Simulation summary

monoclinic HfO2 (P21/c), Al on Hf's site next to interstitial H, net spin 1 μB at charge -1 and 0 μB at charge -2, in a metastable form at charge -2 | DD-r2SCAN (remark: one charge is never the lowest (negative U); a lower electronic state was found; depends on the cell's size; such values missed their lab check) | relaxation energy in charge state -1, from the equilibrium geometry of charge state -2 0.89 eV | SHR in charge state -1, from the geometry of charge state -2 26 | ħΩ (charge -1, -1/-2 configuration coordinate) 27 meV | relaxation energy in charge state -2, from the equilibrium geometry of charge state -1 0.65 eV | SHR in charge state -2, from the geometry of charge state -1 17 | ħΩ (charge -2, -1/-2 configuration coordinate) 27 meV